{"compound": "CuCo5", "space_group": "P-6m2, #187", "method": "HISS", "remark": "doubtful: the run may have ended in a false, metastable or unconverged electronic or spin state", "magnetization M [μB per atom]": 1.50}
{"compound": "NbW3Ni4Ge4", "space_group": "Pm", "method": "HSE06 hybrid DFT", "average volume per atom [Å³ per atom]": 13.5}
{"compound": "Pd13Si2", "space_group": "P-1, #2", "system": "(100) facet, 9.7 Å thick film", "method": "r2SCAN meta-GGA", "WF [eV]": 4.62}
{"compound": "Ga3NiCo2", "space_group": "P4/mmm, #123", "method": "PET-OMat-S (machine-learned potential)", "enthalpy of formation [eV atom⁻¹]": -0.29}
{"compound": "Ga3Mg", "space_group": "Pm-3m, #221", "system": "(111) facet, 7.2 Å thick film", "method": "DFT (PBEsol)", "remark": "doubtful: the k-mesh, or the interpolation on it, may be too coarse", "DOS within ~0.2 eV of E_F [states/eV per atom]": 0.503}
{"compound": "ZnCuRhHf", "space_group": "F-43m, #216", "system": "(110) facet, 4.4 Å thick film", "method": "SOGGA", "WF [eV]": 3.98}
{"compound": "AlBa2Te4", "space_group": "P21/m, #11", "system": "neutral V_Te (site 2 of 3), 28-atom host supercell, chemical potentials taken from the elemental phases", "method": "r2SCAN meta-GGA", "remark": "doubtful: the k-mesh, or the interpolation on it, may be too coarse", "ΔE_f [eV]": 2.65}
{"compound": "ZnSn2PbS4", "space_group": "P1, #1", "system": "Cu_Zn, 1 out of 4", "method": "HSE06 hybrid DFT", "theoretical widest band gap in the vicinity of the Fermi level [eV]": 1.397, "theoretical gap between the highest occupied and lowest unoccupied levels [eV]": 0.000}